DFT results

the reaction SiH2Br2* → SiH2Br* + Br* on Si-terminated tetragonal MoSi2(112) was studied in harmonic transition-state theory on r2SCAN+rVV10//rev-vdW-DF2 (remark: the same calculation in rev-vdW-DF2 missed its lab check on barriers), where its log10(k_1/s⁻¹), forward step, T = 200 °C equals 9.1, its log10(k_1/s⁻¹), forward step, T = 300 °C equals 9.6, its log10(k_1/s⁻¹), forward step, T = 400 °C equals 10.0, its 300 °C reverse rate constant per site at unit coverages, log10(k/s⁻¹) equals -2.8 and its log10 γ at 300 °C, γ = reaction probability per gas-surface collision equals -2.8.

Within harmonic transition-state theory on r2SCAN+rVV10//rev-vdW-DF2, the reaction MoO₂Cl₂* + Zn* → MoO₂Cl* + ZnCl* on the Mo(110) surface (remark: the same calculation in rev-vdW-DF2 missed its lab check on barriers; only an estimate, as no saddle converged) is found to have a log10(k_f/s⁻¹) at 200 °C, per site at unit coverages of 3.3, a log10(k_f/s⁻¹) at 300 °C, per site at unit coverages of 5.0, a log10(k_f/s⁻¹) at 400 °C, per site at unit coverages of 6.1 and a 300 °C reverse rate constant per site at unit coverages, log10(k/s⁻¹) of 6.5.

Within harmonic transition-state theory on r2SCAN+rVV10//rev-vdW-DF2, the reaction Rh(acac)(cod)* → Rh(acac)* + cod* on Rh(111) precovered with 2.5 CH3 per nm² (1.57 nm² cell, acac: acetylacetonate, cod: 1,5-cyclooctadiene) (remark: the same calculation in rev-vdW-DF2 missed its lab check on clean surfaces' barriers; the layer rearranges into a higher form than its reference, and a lower one may exist; the search may have missed a lower arrangement of the layer; DFT didn't follow the whole path; the slab's lower magnetic state isn't used; may be too fast, as any rise to the separated fragments isn't counted) is found to have a log10(k_1/s⁻¹), forward step, T = 200 °C of -3.4, a log10(k_1/s⁻¹), forward step, T = 300 °C of -0.3 and a log10(k_1/s⁻¹), forward step, T = 400 °C of 1.9.

the reaction Ru(CF3C(O)CC(CF3)O)(hfac)* → Ru(hfac)* + CF3C(O)CC(CF3)O* on Ru(0001) (hfac: hexafluoroacetylacetonate) was studied in harmonic transition-state theory on rev-vdW-DF2 (remark: this method missed its lab check on barriers; the barrier may be too low, as DFT didn't follow the whole path; DFT didn't follow the whole path), where its log10(k_1/s⁻¹), forward step, T = 200 °C equals 3.7, its log10(k_1/s⁻¹), forward step, T = 300 °C equals 5.5, its log10(k_1/s⁻¹), forward step, T = 400 °C equals 6.7 and its 300 °C reverse rate constant per site at unit coverages, log10(k/s⁻¹) equals 6.8.

Within harmonic transition-state theory on rev-vdW-DF2, the elementary step cyclo[CH(O)CH₂CH₂CHCHCH₂CH₂CH]* → 1,5-COD* + O* over Ir(111) (cod: 1,5-cyclooctadiene) (remark: this method missed its lab check on barriers) is found to have a log10(k_1/s⁻¹), forward step, T = 200 °C of 2.4, a log10(k_1/s⁻¹), forward step, T = 300 °C of 4.4, a log10(k_1/s⁻¹), forward step, T = 400 °C of 5.8 and a 300 °C reverse rate constant per site at unit coverages, log10(k/s⁻¹) of 2.0.

Within harmonic transition-state theory on rev-vdW-DF2, the reaction NH₂* + O* → NH* + OH* on Al-terminated γ-TiAl(110) (remark: this method missed its lab check on barriers; the saddle has no imaginary mode on a rigid slab; a lower minimum lies just before the saddle) is found to have a log10(k_f/s⁻¹) at 200 °C, per site at unit coverages of 2.6, a log10(k_f/s⁻¹) at 300 °C, per site at unit coverages of 4.4 and a log10(k_f/s⁻¹) at 400 °C, per site at unit coverages of 5.6.

the reaction Ru(acac)2(CO)* → Ru(acac)(CO)* + acac* on Ru/Si-terminated CsCl-type RuSi(110) (acac: acetylacetonate) was studied in harmonic transition-state theory on r2SCAN+rVV10//rev-vdW-DF2 (remark: the same calculation in rev-vdW-DF2 missed its lab check on barriers), where its log10(k_1/s⁻¹), forward step, T = 200 °C equals 7.6, its log10(k_1/s⁻¹), forward step, T = 300 °C equals 8.5, its log10(k_1/s⁻¹), forward step, T = 400 °C equals 9.1 and its 300 °C reverse rate constant per site at unit coverages, log10(k/s⁻¹) equals 5.8.

loss of one H atom from adsorbed C₂H₆ to the surface, forming C₂H₅* and H*, on Al-terminated RuAl(100) was studied in harmonic transition-state theory on RPBE//rev-vdW-DF2, where its log10(k_1/s⁻¹), forward step, T = 200 °C equals -5.6, its log10(k_1/s⁻¹), forward step, T = 300 °C equals -2.8, its log10(k_1/s⁻¹), forward step, T = 400 °C equals -0.8, its 300 °C reverse rate constant per site at unit coverages, log10(k/s⁻¹) equals -0.3 and its log10 γ at 300 °C, γ = reaction probability per gas-surface collision equals -17.3.

the reaction SiHN(C(CH3)(NCH3))(CH3)* → Me-amd* + SiH* on Ni/Si-terminated NiSi(111) (Me-amd: N,N'-dimethylacetamidinate) was studied in harmonic transition-state theory on r2SCAN+rVV10//rev-vdW-DF2 (remark: the same calculation in rev-vdW-DF2 missed its lab check on barriers; the surface itself rearranges; the saddle has no imaginary mode on a rigid slab), where its log10(k_1/s⁻¹), forward step, T = 200 °C equals 11.3, its log10(k_1/s⁻¹), forward step, T = 300 °C equals 11.8 and its log10(k_1/s⁻¹), forward step, T = 400 °C equals 12.1.

Within harmonic transition-state theory on r2SCAN+rVV10//rev-vdW-DF2, loss of one O atom from adsorbed HCHO to the surface, forming CH₂* and O*, on Si-terminated NiSi₂(111) (remark: the same calculation in rev-vdW-DF2 missed its lab check on barriers) is found to have a log10(k_1/s⁻¹), forward step, T = 200 °C of 2.9, a log10(k_1/s⁻¹), forward step, T = 300 °C of 4.7, a log10(k_1/s⁻¹), forward step, T = 400 °C of 6.1, a 300 °C reverse rate constant per site at unit coverages, log10(k/s⁻¹) of 4.7 and a log10 γ at 300 °C, γ = reaction probability per gas-surface collision of 0.0.

the reaction Al(C2H5)2I* → Al(C2H5)2* + I* on Al-terminated θ-CuAl2(001) was studied in harmonic transition-state theory on RPBE//rev-vdW-DF2, where its log10(k_1/s⁻¹), forward step, T = 200 °C equals 9.7, its log10(k_1/s⁻¹), forward step, T = 300 °C equals 10.3, its log10(k_1/s⁻¹), forward step, T = 400 °C equals 10.7, its 300 °C reverse rate constant per site at unit coverages, log10(k/s⁻¹) equals 13.1 and its log10 γ at 300 °C, γ = reaction probability per gas-surface collision equals -2.9.

the reaction NO* → N* + O* on Si-terminated ZrSi2(021) (axes c < a < b) was studied in harmonic transition-state theory on r2SCAN+rVV10//rev-vdW-DF2 (remark: the same calculation in rev-vdW-DF2 missed its lab check on barriers; the surface itself rearranges; no saddle was found on the path), where its log10(k_1/s⁻¹), forward step, T = 200 °C equals 10.8, its log10(k_1/s⁻¹), forward step, T = 300 °C equals 11.3 and its log10(k_1/s⁻¹), forward step, T = 400 °C equals 11.6.